First-principles data

hexagonal Na3P in P63/mmc (temperature: 600, bands: hse06, doping: 21) was studied in r2SCAN's bands fitted to HSE06's (with spin-orbit coupling), where its HSE06+SOC band gap of the bands used (negative for band overlap) equals 1.09 eV. CsScTe2 in R-3m (temperature: 600, bands: hse06, doping: 21) was studied in r2SCAN's bands fitted to HSE06's (with spin-orbit coupling), where its HSE06+SOC band gap of the bands used (negative for band overlap) equals 1.21 eV.